Calculated properties

Formula	Space group	Case	Method	Remark	Result
K₂Ge₂F₄ICl	Pm	-	GGA-PBEsol	doubtful	m_h* (harmonic average over directions) 0.470 mₑ
MgTa2Se3S	Pmn21	-	r²SCAN	-	m_h* (harmonic average over directions) 0.594 mₑ; G_Hill 53.33 GPa; Young's modulus E in the Hill approximation 132.4 GPa; excess enthalpy over a mechanical mixture of Pnnm MgTa₂S₄ and Pnnm MgTa₂Se₄ 7.933 meV atom⁻¹; ν_VRH 0.242; v_L (polycrystal) 4.478 km/s
Ga₂Cu₂Te₃S	C2	-	TASK	-	m_h* (harmonic average over directions) 0.302 mₑ
Mo₂SSeTe₂	Cm	isolated sheet, 1 layer	rVV10	doubtful	m_h* (harmonic average over directions) 1.375 mₑ
Ba5Se4Te	Immm	-	GGA-PBEsol	-	m_h* (harmonic average over directions) 0.477 mₑ
MgBiS2Br	C2/m	-	vdW-DF-C09	-	m_h* (harmonic average over directions) 1.466 mₑ
Bi₂Ba₅O₂	C2/m	-	N12	doubtful	m_h* (harmonic average over directions) 1.068 mₑ
SnCdCl₆	R3̄	-	GGA-PBEsol	doubtful	m_h* (harmonic average over directions) 1.983 mₑ
PdN2O6	P21/c	-	rVV10	doubtful	m_h* (harmonic average over directions) 3.688 mₑ
Al5As4P	I-4	-	r2SCAN+rVV10	-	m_h* (harmonic average over directions) 0.285 mₑ
Sn₂SeSC₂N₂F₂	Pmn2₁	-	optPBE-vdW	doubtful	m_h* (harmonic average over directions) 1.527 mₑ
NiC₄N₂H₈O₄	C2/m	isolated sheet, 1 layer	HSEsol	-	m_h* (harmonic average over directions) 0.948 mₑ; maximum local spin moment 1.722 Bohr magnetons
SrHN	Cmcm	-	mBEEF	-	m_h* (harmonic average over directions) 0.677 mₑ
CaKSbI₆	P312	-	AM05	-	m_h* (harmonic average over directions) 3.567 mₑ
AlLaS₃	R3̄c	-	rSCAN	-	m_h* (harmonic average over directions) 0.492 mₑ
LiS	Fmmm	-	HSE	-	m_h* (harmonic average over directions) 0.763 mₑ
LiCu3Cl4	I-42m	-	GFN1-xTB (tight binding)	doubtful	m_h* (harmonic average over directions) 3.565 mₑ
CrSeI	Pmmn	sheet, 1 layer	rVV10	doubtful	m_h* (harmonic average over directions) 0.257 mₑ
Rb2InGaAs2O	Cm	-	optB88-vdW	doubtful	m_h* (harmonic average over directions) 0.384 mₑ
Zn₂Cd₃S₂Te₃	Imm2	-	LDA	-	m_h* (harmonic average over directions) 0.154 mₑ
Cs₄H₂FBr	Pmmm	-	rMS-RPBEl	doubtful	m_h* (harmonic average over directions) 1.016 mₑ
Zn₄K₂Cs₂Sb₃P	Cm	-	r²SCAN	-	m_h* (harmonic average over directions) 0.148 mₑ; excess enthalpy over a mechanical mixture of P3̄m1 CsKZn₂Sb₂ and P3̄m1 CsKZn₂P₂ 26.38 meV atom⁻¹
ScSb₃Se₄Te₂	Pm	-	rVV10	-	m_h* (harmonic average over directions) 0.173 mₑ
ScK₃H₂F₄	C2/m	-	LDA	doubtful	m_h* (harmonic average over directions) 1.849 mₑ